{"formula": "H-saturated Si(100)-(2×1) dimer surface, one H per dimer atom", "case": "reaction Si-H* + SiMe3(OMe) → Si-SiMe3* + MeOH (ligand exchange on a hydrogen-ended surface), A = 1.18 nm² per surface cell", "xc": "rev-vdW-DF2//r2SCAN+rVV10", "remark": "not checked against measurements", "Ea from the adsorbed state [eV]": 1.88, "apparent barrier referenced to separated reactants [eV]": 1.53, "barrier for the back reaction of the adsorbed products [eV]": 1.20, "overall barrier height, largest energy difference between any state and a later, higher one, counting desorption [eV]": 1.88}
{"formula": "hydroxylated α-cristobalite SiO2(101) with 4.9 single silanols per nm²", "case": "etch step (*O)3Si(OH) + HF(g) + HF(g) → (*O)2SiF(OH) + *OH + HF(g) (HF breaking the Si-O back bond, with a second HF as the proton's relay), surface area of 1.63 nm² per cell", "xc": "ωB97M-V//r2SCAN+rVV10", "remark": "r2SCAN+rVV10 missed its lab check on barriers", "Ea from the adsorbed state [eV]": 1.47, "energy of the TS referenced to the separated reactants [eV]": 0.28, "ETS − E_products(ads) [eV]": 0.77}
{"formula": "otherwise H-covered Si(001)-2×1", "case": "reaction SiH3CH3(g) → SiH2CH3* + H* (dissociative adsorption) at the two atoms of one dimer (bare Ge and bare Ge), 2.36 nm² cell", "xc": "RPBE//r2SCAN+rVV10", "remark": "r2SCAN+rVV10 missed its lab check on barriers", "Ea from the adsorbed state [eV]": 0.66, "apparent barrier referenced to separated reactants [eV]": 0.70, "barrier for the reverse reaction [eV]": 1.74, "overall barrier height, largest energy difference between any state and a later, higher one [eV]": 0.70}
{"formula": "β-phase Si3N4(0001) covered by 6.0 OH and 6.0 NH per nm²", "case": "reaction N-H* + hexyne → N-(hexyne·H)* (hexyne = 3-hexyne), A = 1.50 nm² per cell", "xc": "ωB97M-V//r2SCAN+rVV10", "remark": "r2SCAN+rVV10 missed its lab check on barriers; a higher saddle may lie on the way; an unconfirmed saddle; the slab has a lower form", "activation barrier relative to the adsorbed state [eV]": 4.09, "transition-state energy referenced to the reactants at infinite separation [eV]": 3.40}